DFT results

Si–N bond cleavage by HF together with H3O⁺ in the silicon nitride cluster model Si(NHSiH3)2F-NHSiH3 in aqueous solution, 1 M pre-complexed etchant, +3 explicit H2O, associative route | LC-ωPBE-D3(BJ)/SMD//B3LYP-D4 (remark: this method missed its lab check; the change with temperature is unreliable; ωB97M-V's Si-N barriers are far below those from measured etch rates) | log₁₀(k_TST/s⁻¹) per bond (80 °C, [preassociated etchant] = 1 M) 6.4